Simulation summary

At the r2SCAN+rVV10 level, H2O2 adsorbed on chlorinated m-HfO2(-111) (2.3 nm⁻² terminal Cl, 6.9 nm⁻² bridging Cl) (0.76 intact molecules per nm²) shows an O-H(ads)···Cl hydrogen bond length (shortest, H···Cl) of 2.25 angstrom, a largest-magnitude change in O-H bond length on adsorption (signed) of 0.014 angstrom and a largest adsorption-induced change in O-O bond length of 0.002 angstrom.

At the r2SCAN+rVV10 level, Sn(NMe2)4 adsorbed on hydroxylated rutile SnO2(110), with 4.7 terminal OH and 4.7 bridging OH per nm² (0.78 intact molecules per nm²) (remark: at best metastable, as a reacted form is lower in r2SCAN+rVV10) shows a shortest H-bond distance r(H···N), surface O-H donor of 1.78 angstrom, a largest-magnitude change in Sn-N bond length on adsorption (signed) of 0.035 angstrom and a largest-magnitude change in C-N bond length on adsorption (signed) of 0.018 angstrom.

According to r2SCAN+rVV10, HCOOH adsorbed on a free monolayer of WS2 (coverage 0.72 per nm², intact) has an O-H(ads)···S hydrogen bond length (shortest, H···S) of 2.49 angstrom, a largest-magnitude change in O-H bond length on adsorption (signed) of 0.005 angstrom, a largest-magnitude change in C-O bond length on adsorption (signed) of -0.005 angstrom and a largest-magnitude change in C-H bond length on adsorption (signed) of 0.001 angstrom.